{"formula": "bare W(110) slab", "case": "surface W atom (bonded to 10 W, and to Hf of the adsorbate; level with the adsorbate-free surface's top heavy atom; one of 2 alike) beside intact adsorbed HfCp(NMe2)3, θ = 0.88 nm⁻²", "xc": "r2SCAN+rVV10", "remark": "partly dissociated, with a bond stretched by over 18%", "shortest bond length W-W [Å]": 2.66, "longest bond length W-W [Å]": 3.25, "bond length W-Hf (to the adsorbate) [Å]": 3.02}